Calculated properties

| compound | case | theory | remark | result |
|---|---|---|---|---|
| OH-terminated amorphous Al2O3 (7.2 OH nm⁻²) | reaction O-H* + B2H6 → O-B2H5* + H2, 1.11 nm² cell, gas at 10 Pa | transition-state theory on optB88-vdW//r²SCAN+rVV10 | r2SCAN+rVV10 missed its lab check on sticking probabilities; a higher saddle may lie on the way; one patch of a glass that a learned potential made; other bonds change too; the slab has a lower form | log10 of the reverse rate constant in s⁻¹ (250 °C) 0.7; log10 of the reaction probability per collision (250 °C) -4.9 |
| one Rh adatom on unsupported monolayer graphene bearing a divacancy in the 555-777 configuration | - | r²SCAN+rVV10 | not checked against measurements | barrier to pass through the sheet from where it lands 3.34 eV |
| c-In2O3 | gold-on-indium substitution, charge 0, on the In site with 6 O at 2.13 to 2.23 Å, atom: O with 1 Au at 1.99 Å and 3 In at 2.22 to 2.25 Å, 2.0 Å from the defect | r2SCAN | - | Bader charge of O (ground state) -1.10 e; change in the Bader charge of O (from the perfect crystal) 0.19 e |
| VCl4 on the (101) face of low-cristobalite SiO2 bearing 4.9 single silanol groups per nm² | coverage 0.61 per nm², intact | rev-vdW-DF2//r²SCAN+rVV10 | the same calculation in r2SCAN+rVV10 missed its lab check | adsorption energy (negative if bound) -0.51 eV |